RPBE predicts that Mn incorporated on the Si sublattice where Si-terminated CoSi2(111) meets N-terminated WC-type TaN(0001) in a coincidence lattice (one solute atom per 0.86 nm², matched at 7:12 surface cells, rotated by 10.9°, TaN strained by -2.2% and -2.2%) (remark: not checked against measurements; an idealized interface, with no sites tried inside the TaN; a lower structure may exist; the clean interface may be only metastable) has a ΔE_seg for the lowest-energy segregation site, bulk CoSi2 substitutional reference (negative = attractive) of -0.67 eV.
DFT-r2SCAN predicts that Cu substituting for Si at the Σ3 (112)[1-10] symmetric tilt grain boundary in fluorite CoSi2 (substituting on the most compressed Si site, one solute atom per 1.04 nm²) (remark: not checked against measurements) has an energy change on moving the solute from a substitutional site in bulk CoSi2 to the segregation site of -0.80 eV.
DFT-PBEsol gives Mn substituting for Si at the coincidence interface of Si-terminated CoSi2(111) with N-terminated wurtzite AlN(000-1) (one solute atom per 1.10 nm², matched at 9:13 surface cells, rotated by 13.9°, AlN strained by 0.7% and 0.7%) (remark: not checked against measurements; an idealized interface, with no sites tried inside the AlN) a ΔE_seg for the lowest-energy segregation site, bulk CoSi2 substitutional reference (negative = attractive) of -0.51 eV.